Simulation summary

| Compound | Case | Functional | Remark | Result |
|---|---|---|---|---|
| gaseous HfMeCl⁻ | doublet, anion of: chloro(methyl)hafnium | ωB97X-D3(BJ) | - | Hirshfeld charge q(Hf) -0.19 e; Hirshfeld partial charge on the methyl (Me) ligand -0.41 e; Hirshfeld charge q(Cl) -0.40 e; Hirshfeld ρ_s(Hf) 0.97; methyl Hirshfeld spin population 0.02; Hirshfeld ρ_s(Cl) 0.01 |
| gaseous Hf(CF3)(OMe)3⁻ | doublet, anion of: trimethoxo(trifluoromethyl)hafnium | ωB97X-D3(BJ) | the ion is at best metastable | Hirshfeld charge q(Hf) 0.51 e; CF3 Hirshfeld charge -0.48 e; Hirshfeld charge per OMe ligand -0.34 e; Hirshfeld ρ_s(Hf) 0.84; sum of Hirshfeld atomic spin populations over the trifluoromethyl ligand 0.06; Hirshfeld spin population ρ_s of each OCH₃ ligand 0.03 |
| gaseous HfCp(OH)3⁺ | doublet, cation of: (cyclopentadienyl)trihydroxohafnium | ωB97X-D3(BJ) | - | Hirshfeld charge q(Hf) 0.84 e; charge on the Cp moiety from Hirshfeld population analysis 0.61 e; net charge of each hydroxo group from Hirshfeld population analysis -0.15 e; Hirshfeld ρ_s(Hf) 0.04; Hirshfeld spin population on the Cp ligand 0.88; lowest integrated spin density on one hydroxyl ligand (Hirshfeld partitioning) 0.00 |
| gaseous HfF(NMe2) | name: (dimethylamido)fluorohafnium | ωB97X-D3(BJ) | - | Hirshfeld charge q(Hf) 0.41 e; Hirshfeld charge q(F) -0.28 e; partial charge of the N(CH₃)₂ ligand by Hirshfeld partitioning -0.12 e |
| gaseous HfCl(OH) | name: chloro(hydroxo)hafnium | ωB97X-D3(BJ) | - | Hirshfeld charge q(Hf) 0.44 e; Hirshfeld charge q(Cl) -0.25 e; sum of Hirshfeld atomic charges over the OH ligand -0.19 e |
| gaseous Hf(OtBu)2⁻ | doublet, anion of: bis(tert-butoxo)hafnium | ωB97X-D3(BJ) | - | Hirshfeld charge q(Hf) -0.14 e; Hirshfeld charge on each tert-butoxo ligand -0.43 e; Hirshfeld ρ_s(Hf) 0.99; Hirshfeld spin population on each tert-butoxo ligand 0.01 |
| gaseous HfCl2(NMe2) | name: dichloro(dimethylamido)hafnium | ωB97X-D3(BJ) | - | Hirshfeld charge q(Hf) 0.56 e; q_Hirshfeld per Cl atom -0.23 e; partial charge of the N(CH₃)₂ ligand by Hirshfeld partitioning -0.11 e; Hirshfeld ρ_s(Hf) 0.94; spin population (Hirshfeld) of each chlorine atom 0.02; Hirshfeld spin on the dimethylamide ligand 0.02 |
| gaseous Hf(OMe)4⁺ | doublet, cation of: tetramethoxohafnium | ωB97X-D3(BJ) | - | Hirshfeld charge q(Hf) 0.97 e; least positive Hirshfeld partial charge on a methoxide ligand -0.11 e; most positive Hirshfeld fragment charge of a methoxo (OCH₃) ligand 0.37 e; Hirshfeld ρ_s(Hf) 0.01; lowest single-ligand methoxide spin population (Hirshfeld analysis) 0.02; maximum Hirshfeld α − β electron population of a single OMe ligand 0.95 |
| gaseous HfCp2(OH)2⁻ | doublet, anion of: bis(cyclopentadienyl)dihydroxohafnium | ωB97X-D3(BJ) | more diffuse functions might bind the anion more; the ion is at best metastable | Hirshfeld charge q(Hf) 0.49 e; Hirshfeld partial charge on each cyclopentadienyl group -0.40 e; net charge of each hydroxo group from Hirshfeld population analysis -0.35 e; Hirshfeld ρ_s(Hf) 0.48; Hirshfeld spin population on each cyclopentadienyl ligand 0.22; lowest integrated spin density on one hydroxyl ligand (Hirshfeld partitioning) 0.03 |
| gaseous HfCl2(NMe2)2⁻ | doublet, anion of: dichlorobis(dimethylamido)hafnium | ωB97X-D3(BJ) | - | Hirshfeld charge q(Hf) 0.41 e; q_Hirshfeld per Cl atom -0.38 e; Hirshfeld charge on each NMe2 ligand -0.33 e; Hirshfeld ρ_s(Hf) 0.76; spin population (Hirshfeld) of each chlorine atom 0.04; Hirshfeld (stockholder) spin population of each dimethylamido moiety 0.08 |
| gaseous HfCl3(O2CH)⁺ | doublet, cation of: trichloro(formato)hafnium | ωB97X-D3(BJ) | - | Hirshfeld charge q(Hf) 0.86 e; lowest Hirshfeld partial charge on any Cl atom -0.05 e; highest Hirshfeld charge on any Cl atom 0.09 e; Hirshfeld charge on the formato ligand 0.00 e; Hirshfeld ρ_s(Hf) 0.00; lowest Hirshfeld spin population among the chlorine atoms 0.00 |
| gaseous HfH3(SH)⁺ | doublet, rearranged, cation of: trihydrido(sulfanyl)hafnium | ωB97X-D3(BJ) | - | Hirshfeld charge q(Hf) 0.94 e; Hirshfeld ρ_s(Hf) 0.86 |
| gaseous Hf(NCO)3 | name: tris(isocyanato)hafnium | ωB97X-D3(BJ) | - | Hirshfeld charge q(Hf) 0.84 e; Hirshfeld charge on each isocyanato ligand -0.28 e; Hirshfeld ρ_s(Hf) 0.94; Hirshfeld spin population on each isocyanato ligand 0.02 |
| gaseous HfCl3(NHMe)⁻ | doublet, anion of: trichloro(methylamido)hafnium | ωB97X-D3(BJ) | - | Hirshfeld charge q(Hf) 0.36 e; lowest Hirshfeld partial charge on any Cl atom -0.37 e; highest Hirshfeld charge on any Cl atom -0.33 e; Hirshfeld charge on the methylamido ligand -0.31 e; Hirshfeld ρ_s(Hf) 0.87; spin population (Hirshfeld) of each chlorine atom 0.03 |
| gaseous HfCl3(O2CH)⁻ | doublet, anion of: trichloro(formato)hafnium | ωB97X-D3(BJ) | - | Hirshfeld charge q(Hf) 0.39 e; q_Hirshfeld per Cl atom -0.34 e; Hirshfeld charge on the formato ligand -0.37 e; Hirshfeld ρ_s(Hf) 0.89; lowest Hirshfeld spin population among the chlorine atoms 0.01; highest chlorine atomic spin population (Hirshfeld) 0.02 |
| gaseous HfCl3(OSiH3)⁻ | doublet, anion of: trichloro(siloxo)hafnium | ωB97X-D3(BJ) | - | Hirshfeld charge q(Hf) 0.42 e; lowest Hirshfeld partial charge on any Cl atom -0.36 e; highest Hirshfeld charge on any Cl atom -0.33 e; Hirshfeld charge on the siloxo ligand -0.39 e; Hirshfeld ρ_s(Hf) 0.85; spin population (Hirshfeld) of each chlorine atom 0.04 |
| gaseous HfMeF3 | name: trifluoro(methyl)hafnium | ωB97X-D3(BJ) | - | Hirshfeld charge q(Hf) 0.97 e; Hirshfeld partial charge on the methyl (Me) ligand -0.16 e; q_Hirshfeld per F atom -0.27 e |
| gaseous Hf(OEt)2 | name: diethoxohafnium | ωB97X-D3(BJ) | - | Hirshfeld charge q(Hf) 0.38 e; Hirshfeld charge on each ethoxo ligand -0.19 e |
| gaseous HfF4(NH3) | name: amminetetrafluorohafnium | ωB97X-D3(BJ) | - | Hirshfeld charge q(Hf) 0.90 e; q_Hirshfeld per F atom -0.29 e; sum of Hirshfeld atomic charges over the NH3 ligand 0.27 e |
| gaseous Hf(NH2)(NMe2)3 | name: amidotris(dimethylamido)hafnium | ωB97X-D3(BJ) | - | Hirshfeld charge q(Hf) 0.71 e; sum of Hirshfeld atomic charges in the amido ligand -0.22 e; algebraically smallest sum of Hirshfeld atomic charges over one N(CH₃)₂ ligand -0.18 e; most positive Hirshfeld partial charge on a single N(CH3)2 ligand -0.15 e |
| gaseous HfCl3 | name: hafnium trichloride | ωB97X-D3(BJ) | - | Hirshfeld charge q(Hf) 0.57 e; q_Hirshfeld per Cl atom -0.19 e; Hirshfeld ρ_s(Hf) 0.95; spin population (Hirshfeld) of each chlorine atom 0.02 |
| gaseous Hf(MeCp)2(OMe)⁺ | singlet, cation of: methoxobis(methylcyclopentadienyl)hafnium | ωB97X-D3(BJ) | - | Hirshfeld charge q(Hf) 0.76 e; Hirshfeld charge on each methylcyclopentadienyl ligand 0.18 e; net Hirshfeld charge on the methoxide ligand -0.13 e |
| gaseous HfF4(OMe2) | name: (dimethyl ether)tetrafluorohafnium | ωB97X-D3(BJ) | - | Hirshfeld charge q(Hf) 0.89 e; q_Hirshfeld per F atom -0.28 e; Hirshfeld charge on the dimethyl ether ligand 0.26 e |
| gaseous HfCl3(NC4H8)⁺ | doublet, cation of: trichloro(pyrrolidino)hafnium | ωB97X-D3(BJ) | - | Hirshfeld charge q(Hf) 0.77 e; q_Hirshfeld per Cl atom -0.10 e; Hirshfeld charge on the pyrrolidino ligand 0.53 e; Hirshfeld ρ_s(Hf) 0.04; spin population (Hirshfeld) of each chlorine atom 0.01; Hirshfeld spin population on the pyrrolidino ligand 0.94 |
| gaseous HfFCl | name: chlorofluorohafnium | ωB97X-D3(BJ) | - | Hirshfeld charge q(Hf) 0.49 e; Hirshfeld charge q(F) -0.28 e; Hirshfeld charge q(Cl) -0.22 e |
| gaseous HfCl2(NH3) | name: amminedichlorohafnium | ωB97X-D3(BJ) | - | Hirshfeld charge q(Hf) 0.28 e; lowest Hirshfeld partial charge on any Cl atom -0.27 e; highest Hirshfeld charge on any Cl atom -0.24 e; sum of Hirshfeld atomic charges over the NH3 ligand 0.23 e |
| gaseous Hf(NH2) | name: amidohafnium | ωB97X-D3(BJ) | - | Hirshfeld charge q(Hf) 0.17 e; sum of Hirshfeld atomic charges in the amido ligand -0.17 e; Hirshfeld ρ_s(Hf) 0.99; sum of Hirshfeld atomic spin populations over the amido ligand 0.01 |
| gaseous Hf(OH)2 | name: dihydroxohafnium | ωB97X-D3(BJ) | - | Hirshfeld charge q(Hf) 0.42 e; net charge of each hydroxo group from Hirshfeld population analysis -0.21 e |
| gaseous HfPh(OMe)3⁻ | doublet, anion of: trimethoxo(phenyl)hafnium | ωB97X-D3(BJ) | the ion is at best metastable | Hirshfeld charge q(Hf) 0.48 e; Hirshfeld charge on the phenyl ligand -0.45 e; least positive Hirshfeld partial charge on a methoxide ligand -0.35 e; most positive Hirshfeld fragment charge of a methoxo (OCH₃) ligand -0.33 e; Hirshfeld ρ_s(Hf) 0.77; Hirshfeld spin population on the phenyl ligand 0.05 |
| gaseous HfEt(NMe2)2⁻ | singlet, anion of: bis(dimethylamido)(ethyl)hafnium | ωB97X-D3(BJ) | more diffuse functions might bind the anion more | Hirshfeld charge q(Hf) 0.16 e; Hirshfeld charge of the ethyl ligand -0.41 e; Hirshfeld charge on each NMe2 ligand -0.38 e |
| gaseous HfEt(NMe2)2⁺ | singlet, rearranged, cation of: bis(dimethylamido)(ethyl)hafnium | ωB97X-D3(BJ) | - | Hirshfeld charge q(Hf) 0.92 e |
| gaseous HfCp2(NH2)⁺ | singlet, cation of: amidobis(cyclopentadienyl)hafnium | ωB97X-D3(BJ) | - | Hirshfeld charge q(Hf) 0.72 e; Hirshfeld partial charge on each cyclopentadienyl group 0.20 e; sum of Hirshfeld atomic charges in the amido ligand -0.10 e |